DFT results

With r2SCAN-D4//PBE0-D3(BJ), we obtain for the gas-phase reaction Rh(thd)(C2H4)2 + H2 → RhH(C2H4)2 + Hthd (thd: 2,2,6,6-tetramethyl-3,5-heptanedionato) (remark: not checked against measurements) a ΔH_298K for the reaction of 135.2 kJ/mol. With ωB97M-V//PBE0-D3(BJ), we obtain for the gas-phase reaction Si(NMe2)3(O2CH) → SiH(NMe2)3 + CO2 (remark: not checked against measurements) a ΔH_298K for the reaction of 96.2 kJ/mol, a Δ_rG (298 K, 1 bar) of 53 kJ/mol, a Δ_rG (500 K, 1 bar) of 23 kJ/mol and a Δ_rG (700 K, 1 bar) of -7 kJ/mol. Calculations on the gas-phase reaction Si(iPr)F3 → SiHF3 + propene with ωB97M(2)//PBE0-D3(BJ) (remark: not checked against measurements) yield a ΔH_298K for the reaction of 128.3 kJ/mol. Calculations on the gas-phase reaction Ru(cymene)(tmm) → Ru(tmm) + cymene (cymene: p-cymene, tmm: trimethylenemethane) with CCSD(T)//PBE0-D3(BJ) (remark: not checked against measurements) yield a ΔH_298K of reaction of 334.4 kJ/mol. Calculations on the metathesis reaction TiBr4 + Al(CH3)3 → Ti(CH3)Br3 + Al(CH3)2Br in the gas phase with PW6B95-D3(BJ)//ωB97X-D3(BJ) (remark: not checked against measurements) yield a 298 K reaction enthalpy of -11.1 kJ/mol. With PBE0-D3(BJ)//ωB97X-D3(BJ), we obtain for gas-phase Si2H6 activation by Rh(acac)(cod) leading to the oxidative addition product Rh(SiH3)2(acac)(cod) (acac: acetylacetonate, cod: 1,5-cyclooctadiene) (remark: the same calculation in ωB97M-V missed its lab check on transition metals' reaction enthalpies) a 298 K reaction enthalpy of -26.8 kJ/mol. With rev-vdW-DF2//PBE0-D3(BJ), we obtain for the gas-phase reaction Al(dmap)I2 → Al(CH3N(CH2)CH3)I2 + CH3CHO (dmap: 1-dimethylamino-2-propoxide) (remark: not checked against measurements) a ΔH_298K of reaction of 249.2 kJ/mol. With CCSD(T)//PBE0-D3(BJ), we obtain for the gas-phase reaction GeCl4 + H2S → GeCl3(SH) + HCl (remark: not checked against measurements) a ΔH_298K for the reaction of 13.1 kJ/mol. With CCSD(T)//PBE0-D3(BJ), we obtain for the gas-phase reaction Si(CH3)3(OH) → Si(CH3)2(O) + CH4 (remark: not checked against measurements) a ΔH_298K of reaction of 162.5 kJ/mol. With optB88-vdW//PBE0-D3(BJ), we obtain for the gas-phase reaction Al(N(CH3)2)2(iPr-amd) → Al(CH3CH(CH3)NC(CH2)NCH(CH3)CH3)(N(CH3)2) + HN(CH3)2 (iPr-amd: N,N'-diisopropylacetamidinate) (remark: not checked against measurements) a ΔH_298K of reaction of 230.0 kJ/mol. Calculations on the gas-phase protolysis SiCl(CH3)3 + CH3OH → SiCl(CH3)2(OCH3) + CH4 with ωB97M-V//ωB97X-D3(BJ) yield a 298 K reaction enthalpy of -111.9 kJ/mol, a reaction Gibbs free energy (T = 100 °C, p = 1 bar) of -107.4 kJ/mol, a reaction Gibbs free energy (T = 200 °C, p = 1 bar) of -105.6 kJ/mol, a reaction Gibbs free energy (T = 300 °C, p = 1 bar) of -103.6 kJ/mol and a reaction Gibbs free energy (T = 400 °C, p = 1 bar) of -101.5 kJ/mol. Calculations on the gas-phase ligand exchange Pt(CH3)2(CO)2 + AlCl3 → Pt(CH3)Cl(CO)2 + Al(CH3)Cl2 with r2SCAN-D4//ωB97X-D3(BJ) (remark: not checked against measurements) yield a 298 K reaction enthalpy of 37.4 kJ/mol. With PW6B95-D3(BJ)//ωB97X-D3(BJ), we obtain for the gas-phase ligand exchange Cu(dmap)2 + Si2H6 → CuH(dmap) + CH3N(CH3)CH2CH(CH3)OSiH2SiH3 (dmap: 1-dimethylamino-2-propoxide) (remark: not checked against measurements) a 298 K reaction enthalpy of 52.5 kJ/mol. With CCSD(T)//PBE0-D3(BJ), we obtain for the gas-phase reaction Ti(OEt)4 + HF → TiF(OEt)3 + EtOH (remark: not checked against measurements) a ΔH_298K for the reaction of -37.5 kJ/mol. Calculations on the gas-phase reaction InCl2(NHMe) → InHCl2 + HN=CH2 with ωB97M-V//PBE0-D3(BJ) (remark: not checked against measurements) yield a ΔH_298K for the reaction of 103.4 kJ/mol, a Δ_rG (298 K, 1 bar) of 58 kJ/mol, a Δ_rG (500 K, 1 bar) of 26 kJ/mol and a Δ_rG (700 K, 1 bar) of -7 kJ/mol. Calculations on the gas-phase insertion TiBr4 + SiH2 → Ti(SiH2Br)Br3 with ωB97M-V//ωB97X-D3(BJ) (remark: this method missed its lab check on transition metals' reaction enthalpies) yield a 298 K reaction enthalpy of -164.9 kJ/mol, a reaction Gibbs free energy (T = 100 °C, p = 1 bar) of -113.0 kJ/mol, a reaction Gibbs free energy (T = 200 °C, p = 1 bar) of -98.1 kJ/mol, a reaction Gibbs free energy (T = 300 °C, p = 1 bar) of -83.1 kJ/mol and a reaction Gibbs free energy (T = 400 °C, p = 1 bar) of -68.2 kJ/mol. With CCSD(T)//PBE0-D3(BJ), we obtain for the gas-phase reaction Al(CH2CHCH2)(N(CH3)2)2 → Al(N(CH3)2)2 + CH2CHCH2 (remark: not checked against measurements; the program warned about an electronic state) a ΔH_298K of reaction of 285.3 kJ/mol. With PW6B95-D3(BJ)//ωB97X-D3(BJ), we obtain for the gas-phase oxidative addition Ir(Me-amd)(CO) + HCl → IrH(Me-amd)Cl(CO) (Me-amd: N,N'-dimethylacetamidinate) (remark: the same calculation in ωB97M-V missed its lab check on transition metals' reaction enthalpies) a 298 K reaction enthalpy of -204.6 kJ/mol. Calculations on the gas-phase reaction ZrCl4 + NH3 → ZrCl3(NH2) + HCl with r2SCAN-D4//PBE0-D3(BJ) (remark: not checked against measurements) yield a ΔH_298K for the reaction of 81.1 kJ/mol. Calculations on the gas-phase reaction Hf(CH3)2Cp2 + Si(OH)(OSiH3)3 → Hf(OSi(OSiH3)3)(CH3)2Cp + CpH (second reactant: a molecular model of a lone silanol; surface modeled: silica) with ωB97M-V//ωB97X-D3(BJ) (remark: not checked against measurements) yield a 298 K reaction enthalpy of -16.0 kJ/mol, a reaction Gibbs free energy (T = 100 °C, p = 1 bar) of -15.4 kJ/mol, a reaction Gibbs free energy (T = 200 °C, p = 1 bar) of -14.2 kJ/mol, a reaction Gibbs free energy (T = 300 °C, p = 1 bar) of -12.8 kJ/mol and a reaction Gibbs free energy (T = 400 °C, p = 1 bar) of -11.2 kJ/mol. Calculations on the gas-phase oxidative addition Rh(MeCp) + SiH2Cl2 → RhH(SiHCl2)(MeCp) with ωB97M-V//ωB97X-D3(BJ) (remark: this method missed its lab check on transition metals' reaction enthalpies) yield a 298 K reaction enthalpy of -209.8 kJ/mol, a reaction Gibbs free energy (T = 100 °C, p = 1 bar) of -139.6 kJ/mol, a reaction Gibbs free energy (T = 200 °C, p = 1 bar) of -119.9 kJ/mol, a reaction Gibbs free energy (T = 300 °C, p = 1 bar) of -100.3 kJ/mol and a reaction Gibbs free energy (T = 400 °C, p = 1 bar) of -80.8 kJ/mol. Calculations on the gas-phase reaction Ni(acac)2 → Ni(CH3C(O)CHCO)(acac) + CH3 (acac: acetylacetonate) with optB88-vdW//PBE0-D3(BJ) (remark: not checked against measurements; a ground state's spin is unsure) yield a ΔH_298K of reaction of 294.4 kJ/mol. With r2SCAN+rVV10//PBE0-D3(BJ), we obtain for the gas-phase reaction ScCp2Cl → ScCp2 + Cl (remark: not checked against measurements) a ΔH_298K of reaction of 492.8 kJ/mol. With PBE0-D3(BJ)//ωB97X-D3(BJ), we obtain for the gas-phase oxidative addition Pt(CH3)2(cod) + HCl → PtH(CH3)2(cod)Cl (cod: 1,5-cyclooctadiene) (remark: the same calculation in ωB97M-V missed its lab check on transition metals' reaction enthalpies; a species has a lower, rearranged form; the path may end in a higher isomer of the product) a 298 K reaction enthalpy of -7.7 kJ/mol.